* Pnma Cs2S(001) grown on Fd-3m Si(111), fit 3: r²SCAN+rVV10 with HSE06 band edges valence-band edge of the film above that of the substrate -0.840 eV, conduction-band edge of the film above that of the substrate 1.26 eV